Computed values

r2SCAN predicts that hexagonal Ti6Sn2B (P-62m) has a modulus of rigidity of 80.3 GPa and a Young modulus of 199 GPa.